Calculated properties

Formula	Symmetry	System	Method	Remark	Result
the gas-phase ligand exchange Rh(C2H4)2(acac) + AlCl3 → Rh(C2H4)2Cl + Al(acac)Cl2	-	acac: acetylacetonate	transition-state theory with Eckart tunneling on ωB97M-V//ωB97X-D3(BJ)	not checked against measurements; overstated, as the saddle lies below the reactants; another path may be far faster	log10 of the reaction probability per collision (100 °C, high-pressure limit) -1.0; log10 of the reaction probability per collision (200 °C, high-pressure limit) -2.0; log10 of the reaction probability per collision (300 °C, high-pressure limit) -2.7; log10 of the reaction probability per collision (400 °C, high-pressure limit) -3.1
amorphous oxide of In and Ga in the atomic ratio 3:1	-	O atom (bonded to 2 In and 1 Ga; 3.54 Å from the defect) at interstitial H (charge -1; as a hydroxyl; nearest metals Ga at 2.7 Å, Ga at 2.7 Å, In at 2.8 Å, In at 2.8 Å and Ga at 3.2 Å)	DFT-r2SCAN	such values missed their lab check; a learned potential made the glass; metals trap two of the electrons, and in HSE06 such forms are almost never as stable as charge +1; includes a lasting rearrangement of the glass	quadrupole coupling C_Q of ¹⁷O 4.72 MHz; field-gradient asymmetry η 0.48
gas-phase formation of MoO2(SiCl3)I and HI from MoO2I2 and SiHCl3 by silylation	-	-	ωB97X-D3(BJ)	-	activation entropy at 298 K and 1 bar (from separated reactants, singlet path) -157.8 J/(mol K); zero-point contribution to the activation enthalpy (from separated reactants, singlet path) -8.2 kJ/mol
gaseous Ti(NH2)	-	name: amidotitanium	binary-encounter-Bethe (BEB) theory on G0W0 levels//ωB97X-D3(BJ)	not checked against measurements	total electron-impact ionization cross section at 8 eV 0.598 Å²; total electron-impact ionization cross section at 10 eV 1.52 Å²; total electron-impact ionization cross section at 12 eV 2.45 Å²; total electron-impact ionization cross section at 15 eV 3.73 Å²; total electron-impact ionization cross section at 20 eV 5.41 Å²; total electron-impact ionization cross section at 30 eV 7.25 Å²
elementary step CH3CC* + * → CH2CC* + H* on Mo5Si3(110) with Si termination	-	-	rev-vdW-DF2	not checked against measurements	reaction energy (each species adsorbed separately) 0.34 eV
SiC	F-43m, No. 216	substitutional S on the C site at a perfect screw dislocation, Burgers vector 1/2⟨110⟩, line along ⟨110⟩, core structure: glide set, reconstructed with a double period, one defect per 12.3 Å of line	DFT-r2SCAN	-	distance from S to its nearest atom (at the core, charge +2) 2.10 Å; Löwdin charge of S (at the core, charge +2) -0.03 e; distance of its best site from the core's centre (charge +2) 3.0 Å; excess Voronoi volume of its best site in the clean core (charge +2) 4.6 %
RhCl(CO)2(ads) → RhCl(CO)(ads) + CO(ads) on Al-covered Rh(211), initial Al coverage 5.6 atoms nm⁻²	-	supercell area of 1.07 nm²	rev-vdW-DF2	this method missed its lab check on clean surfaces' barriers	energy of the transition state relative to the gas-phase reactant -4.25 eV; energy of the transition state less that on the clean surface, both relative to the gas 0.09 eV
AlN	-	Mg(Al)–O(N) center, q = +1, S = 1/2, approximate Cs symmetry	r2SCAN on HSE06 geometries	-	net spin on all the Al atoms -0.01 electrons; net spin on all the Mg atoms 0.02 electrons; net spin on all the N atoms 0.99 electrons; net spin on all the O atoms 0.00 electrons
HfS2:Br (space group P-3m1) with Br substituting 5.56% of S, [Br_S] = 1.7×10²¹ cm⁻³	-	bulk layered structure, periodically repeated neutral impurities, r2SCAN+rVV10 lattice of the pure host, spin-orbit coupling not included	LAK on r2SCAN+rVV10 geometries	not checked against measurements	Fermi level above the conduction band edge (undoped host with as many electrons in jellium) 0.179 eV
RuTi	Pm-3m, No. 221	Au(Ti), Δμi ≤ 0 and vacancy E_f ≥ 0 as the only bounds on the rich limits, no limits from other compounds	optB86b-vdW on r2SCAN geometries	not checked against measurements; may not be converged with the cell's size	solution energy (Ru-rich, Au from bulk Au) 0.55 eV; solution energy (Ti-rich, Au from bulk Au) 2.08 eV
a parallel bilayer of GaSe-type InTe in AbbA BccB stacking	-	sites lettered from the bottom, anions in capitals	HSE06-D3(BJ) on r2SCAN+rVV10 geometries	not checked against measurements	electrostatic potential step (vacuum above minus below) -31.3 mV
Si3N4 on the polar faces of GaN	-	N atom (bonded to 4 Si at 1.82 to 2.02 Å; 4.6 Å from the defect's centre; 5.5 Å into the amorphous Si3N4 from the interface at the N face (000-1) of GaN) at an N vacancy (charge +3; 5.1 Å into the amorphous Si3N4 from the interface at the Ga face (0001) of GaN) in a stack	PBEsol ΔSCF on HSE06 geometries	atoms' shifts narrowly missed their lab check; one small model of the interface; includes a wider rearrangement of the stack; a lower structure may be missing	core-level N 1s binding-energy shift (relative to the same atom without the defect) 1.83 eV; initial-state part of the N 1s shift (relative to the same atom without the defect) 2.25 eV; final-state (screening) part of the N 1s shift (relative to the same atom without the defect) -0.42 eV